crystal & symmetry & system & method & remark & overall reaction energy, normalised to the number of atoms removed [eV] \\
\hline
HfF4(100) with one added HfF4 unit & - & reaction Hf* + 4 F* + H(Me2amd)(g) → HfF3(Me2amd)(g) + HF(g) (Me2amd = N,N'-dimethylacetamidinate) at the added Hf atom (originally bonded to 6 F), 1.52 nm² cell & rev-vdW-DF2//r2SCAN+rVV10 & r2SCAN+rVV10 missed its lab check on which materials etch & 1.63 \\
α-AlF₃(011̄2) with an added AlF₃ monomer & - & reaction Al* + 3 F* + PMe3(g) → AlF3(PMe3)(g) at the added Al atom (originally bonded to 5 F), 1.92 nm² surface cell & ωB97M-V//r2SCAN+rVV10 & not checked against measurements & 1.79 \\
In₂O₃ (bulk) & Ia-3 & etch reaction 1/2 In2O3(s) + 3 HCl(g) + N2H4(g) → InCl3(N2H4)(g) + 1.5 H2O(g) & ωB97M-V//r2SCAN+rVV10 & only r2SCAN+rVV10 has a lab check's verdict; the last uptake includes an O atom's return to its site & -1.49 \\
β-ZrF₄(100) decorated with a single ZrF₄ unit & - & reaction Zr* + 4 F* + 2 Zn(C2H5)2(g) → ZrF2(C2H5)2(g) + 2 ZnF(C2H5)(g) at the added Zr atom (originally bonded to 6 F), 1.54 nm² surface cell & rev-vdW-DF2//r2SCAN+rVV10 & r2SCAN+rVV10 missed its lab check on which materials etch & 3.70 \\
F-terminated α-Al₂O₃(0001) (15.3 F/nm²) & - & reaction Al* + 3 F* + pyridine(g) → Al vacancy + AlF3(py)(g) (py = pyridine) at a top Al atom (originally bonded to 3 O and 3 F), 1.37 nm² surface cell & RPBE//r2SCAN+rVV10 & not checked against measurements & 0.91 \\
amorphous HfO₂ film surface carrying 6.7 fluorine atoms per nm² & - & reaction Hf* + 4 F* + 3 HCOOH(g) → Hf vacancy + HfF(HCOO)3(g) + 3 HF(g) at a top Hf atom (originally bonded to 5 F and 1 O), 1.19 nm² surface cell & rev-vdW-DF2//r2SCAN+rVV10 & r2SCAN+rVV10 missed its lab check on which materials etch; one patch of a glass that a learned potential made; the surface is metastable, as it has a lower form & 4.03 \\
MgCl2(10-14) & - & reaction Mg* + 2 Cl* + HBr(g) → Mg vacancy + MgClBr(g) + HCl(g) at a top Mg atom (originally bonded to 5 Cl), 1.56 nm² cell & RPBE//r2SCAN+rVV10 & r2SCAN+rVV10 missed its lab check on which materials etch & 1.89 \\
bulk ScF3 & Pm-3m & etch reaction ScF3(s) + 2 pyridine(g) → ScF3(py)2(g) (py = pyridine) & rev-vdW-DF2//r2SCAN+rVV10 & only r2SCAN+rVV10 has a lab check's verdict & 0.77 \\
LaF₃ (bulk) & P-3c1 & etch reaction LaF3(s) + 2 CH3COOH(g) → LaF(CH3COO)2(g) + 2 HF(g) & RPBE//r2SCAN+rVV10 & only r2SCAN+rVV10 has a lab check's verdict & 2.41 \\
F-covered monoclinic HfO₂(1̄11), 18.3 F atoms/nm² & - & reaction Hf* + 4 F* + 4 HBr(g) → Hf vacancy + HfBr4(g) + 4 HF(g) at a top Hf atom (originally bonded to already come out onto the surface, 6.3 Å from its site, and has 6 F), restructured surface, 1.31 nm² supercell & ωB97M-V//r2SCAN+rVV10 & r2SCAN+rVV10 missed its lab check on which materials etch; the surface has many rebuilt forms, and lower ones may exist; the surface is metastable, as it has a lower form & 3.72 \\
(100) face of β-ZrF₄ & - & reaction Zr* + 4 F* + CH3CN(g) → Zr vacancy + ZrF4(CH3CN)(g) at a top Zr atom (originally bonded to 6 F), 1.54 nm² surface cell & rev-vdW-DF2//r2SCAN+rVV10 & not checked against measurements & 1.86 \\
NiCl₂ (101̄4) surface & - & reaction Ni* + 2 Cl* + 2 C2H6(g) → Ni vacancy + Ni(C2H5)2(g) + 2 HCl(g) at a top Ni atom (originally bonded to 5 Cl), 1.44 nm² surface cell & ωB97M-V//r2SCAN+rVV10 & r2SCAN+rVV10 missed its lab check on which materials etch & 6.85 \\
fluorinated β-Ga₂O₃ (010) surface with an F coverage of 11.6 nm⁻² & - & reaction Ga* + 3 F* + 3 C2H6(g) → Ga vacancy + Ga(C2H5)3(g) + 3 HF(g) at a top Ga atom (originally bonded to 3 F and 2 O), 1.37 nm² surface cell & rev-vdW-DF2//r2SCAN+rVV10 & r2SCAN+rVV10 missed its lab check on which materials etch; the surface is metastable, as it has a lower form & 6.97 \\
fluorinated anatase TiO₂ (101) slab with 10.3 F atoms per square nanometre & - & reaction Ti* + 4 F* + Hhfac(g) → Ti vacancy + TiF3(hfac)(g) + HF(g) at a top Ti atom (originally bonded to 4 O and 2 F), 1.16 nm² surface cell & RPBE//r2SCAN+rVV10 & r2SCAN+rVV10 missed its lab check on which materials etch & 1.64 \\